Simulation summary

| Formula | Symmetry | Functional | Remark | Energy of mixing from TaC and VC in the Fm-3m structure [meV/atom] |
|---|---|---|---|---|
| Ta3VC4 | Pm-3m | RPA@r2SCAN | - | 8.081 |
| C4TaV3 | No. 221 | r2SCAN+rVV10 | doubtful: it includes the strain energy of another functional's geometry | 47.53 |